* RuCp2 adsorbed on fluorinated wurtzite ZnO(10-10), with 11.9 F per nm², coverage 0.75 per nm², intact: r2SCAN+rVV10 (remark: the surface is metastable, as it has a lower form; a bond of the surface opens) shortest bond from adsorbate Ru to surface Zn 2.60 Å, largest change in Ru-C bond length on adsorption 0.052 Å, largest change in C-C bond length on adsorption 0.011 Å
* Ru(EtCp)2 adsorbed on bare amorphous InGaZnO4, coverage 0.86 per nm², intact: r2SCAN+rVV10 (remark: one small patch, and a learned potential made the glass; a bond of the surface opens) shortest bond from adsorbate Ru to surface Zn 2.52 Å, largest change in Ru-C bond length on adsorption 0.055 Å, largest change in C-C bond length on adsorption 0.014 Å, largest change in C-H bond length on adsorption 0.013 Å